DFT results

Compound, Case, Method, Remark, Segregation energy from a substitutional site in bulk Cu (negative if bound) [eV]
Mn at the Σ9 (111)/(-1-15)[1-10] asymmetric tilt grain boundary in fcc Cu, "substituting for Cu 3.4 Å from the boundary plane, one solute atom per 1.00 nm²", r2SCAN, this method missed its lab check, -0.09